Simulation summary

According to PET-MAD-S 1.6+D3(BJ) (machine-learned potential), Zn2SnSiAs4 (I-4) has a cell volume per atom of 22.9 Å^3/atom. At the r²SCAN level, BaSrSi4 (C2221) shows a cell volume per atom of 24.4 Å^3/atom. At the r2SCAN-L level, TaNi2Cu (I4/mmm) shows a cell volume per atom of 12.6 Å^3/atom. According to GGA-PBEsol, CrCu3Te2Se2 (Cmm2) has a cell volume per atom of 22.7 Å^3/atom. According to SOGGA, TaTiNb4Si4 (P4/m) has a cell volume per atom of 15.3 Å^3/atom. According to r²SCAN, FeZn5 (R32) (remark: not the ground state) has a cell volume per atom of 13.6 Å^3/atom. At the GGA-PBEsol level, LaBiRuAlO6 (R3) (pressure: 3 GPa) shows a cell volume per atom of 11.3 Å^3/atom. According to PET-MAD-S 1.6+D3(BJ) (machine-learned potential), LaBiV2O8 (I-4m2) has a cell volume per atom of 14.6 Å^3/atom.